- monoclinic hafnium(IV) oxide, osmium dopant on a hafnium site, charge -3, spin 1/2, about C1 symmetry, nucleus: Os with 4 O at 1.97 to 2.09 Å and 1 Hf at 2.62 Å, part of the defect and with the most spin: HSE06 hybrid DFT (remark: transition-metal guests' couplings missed their lab check; this charge is never the stable one; much of the isotropic part may be the PAW potential's error; the PAW potential made test molecules' isotropic parts too large; the orbital term is left out, and may be large; the isotropic part lacks core polarization; in a test radical the isotropic part was over 25% off the all-electron value) ¹⁸⁹Os isotropic hyperfine coupling constant -287 MHz
- alpha-quartz SiO2 (P3221), interstitial K, charge 0, spin 1/2, about C1 symmetry, nucleus: O with 2 Si at 1.60 to 1.61 Å, 3.59 Å from the atom with the most spin, mean of 2 alike: DD-PBE0 on HSE06 geometries (remark: this charge is never the stable one) ¹⁷O isotropic hyperfine coupling constant -13.4 MHz, axial component of the ¹⁷O hyperfine tensor, (A∥ − A_iso)/2 -1.26 MHz, nuclear quadrupole coupling constant of ¹⁷O -5.62 MHz, integrated spin magnetization in the atom's Voronoi volume 0.031 electrons
- 4H-carborundum (P6_3mc), sulfur–vacancy defect pair (S_C–V_Si), 4H polytype, charge +1, spin 3/2, on the hexagonal site of Si and the quasi-cubic site of C, about Cs symmetry, nucleus: Si with 4 C at 1.84 to 1.89 Å, 1.84 Å from the atom with the most spin: HSE06 hybrid DFT (remark: a state with opposed spins is lower; the ground state is unsure) integrated spin magnetization in the atom's Voronoi volume 0.010 electrons, Ns↑ − Ns↓ in the atom's PAW sphere -0.004 electrons, p-projected spin magnetization within the atom's PAW sphere -0.008 electrons, d-projected spin magnetization within the atom's PAW sphere 0.012 electrons
- TaC (Fm-3m), interstitial P, P takes a site of C and pushes that atom out, under 1 bar each of PH3 and H2, if no compound forms: r2SCAN meta-GGA (remark: not checked against measurements; the small cell strains the interstitial, raising its energy) log₁₀ ceq (dissolved P atoms per host atom, T = 100 °C) -94.5, log₁₀ ceq (dissolved P atoms per host atom, T = 400 °C) -51.7, log₁₀ ceq (dissolved P atoms per host atom, T = 800 °C) -31.8
- vapor-phase oxidative addition (OA) step RuCl2(CO)2 + HI → RuHCl2I(CO)2: PBE0-D3(BJ)//ωB97X-D3(BJ) (remark: the same calculation in ωB97M-V missed its lab check on activation energies; one step's saddle wasn't found in DFT) 298 K enthalpy of the transition structure for elementary step 1 of 2 on the singlet PES relative to infinitely separated reactants 68.0 kJ mol⁻¹
- Ga_Si near the SiO2/GaN polar-face interfaces, 2.0 Å into the amorphous SiO2 from interface 2, the N face, (000-1), of GaN against SiO2, at a site bonded to 1 N + 3 O: r2SCAN meta-GGA (remark: one site in one model; shallow levels aren't counted) equilibrium trap charge state with the Fermi level at Ev of GaN 0.00 e, stable charge state at the CBM of GaN -1 e
- atomic F on the Cu(111) surface, the most weakly bound atom of an adsorbed layer of 5.9 F atoms/nm² (3 per cell), with the others left on the surface, most stable site: rev-vdW-DF2 maximum host-atom displacement induced by all F atoms in the cell 0.04 Å, host-lattice strain energy per cell due to all F atoms 0.07 eV
- t-phase ZrO2 (space group P42/nmc) with 12.5 cation% Ce, clamped to the polar phase's (001) plane at 0% biaxial strain, in its own lowest orientation, one quasi-random Zr28Ce4O64 cell: DFT (PBEsol) (remark: the same calculation in r2SCAN+rVV10 missed its lab check) energy relative to the polar o-phase (Pca2_1) film 11.9 meV per formula unit
- Ru_Ti defect at a depth of 4.2 Å in Si-terminated C49-TiSi2(021), axes a < c < b: RPBE on rescaled rev-vdW-DF2 geometries (remark: the same calculation in rev-vdW-DF2 missed its lab check on pure metals; the real surface would probably be partly covered by its own adatoms) Ru_Ti defect formation energy with chemical potentials from solid Ru and solid Ti 1.57 eV, seg. energy (ref. like site at depth 4.5 Å, negative favors this site) -0.06 eV
- wurtzite-type AlN with boron substituted on 8.33% and yttrium on 8.33% of the cation sites, stress-free, one quasi-random Al40B4Y4N48 cell, lowest unconstrained path found for polarization reversal in 48 formula units: HSE06 on r²SCAN+rVV10 geometries (remark: not checked against measurements) ferroelectric switching barrier 68.5 meV per formula unit
- (0001) surface of α-Al2O3, hydroxylated with 15.3 bridging OH per nm², reaction O-Al(iBu)2* + H2O → O-Al(iBu)(OH)* + isobutane (co-reactant's ligand exchange; following O-H* + Al(iBu)3 → O-Al(iBu)2* + isobutane; the grafted Al is bonded to one O and one OH of the surface), 1.37 nm² cell: r²SCAN+rVV10 (remark: this method missed its lab check on barriers) activation energy from the adsorbed state 0.79 eV, E(TS) − E(separated reactants) 0.04 eV, reverse energy barrier from the product state before desorption 2.26 eV
- ZnS (zinc monosulfide) (P6_3mc), wurtzite structure, in tension along [10-10], other stresses relaxed: r2SCAN meta-GGA length of the most stretched Zn–S bond at 12.5% tensile strain 2.492 Å, length of the most stretched Zn–S bond at 15% tensile strain 2.554 Å, length of the most stretched Zn–S bond at 15.4% tensile strain 2.573 Å, length of the most stretched Zn–S bond at 15.8% tensile strain 2.592 Å, length of the most stretched Zn–S bond at 17.5% tensile strain 2.676 Å, length of the most stretched Zn–S bond at 20% tensile strain 3.053 Å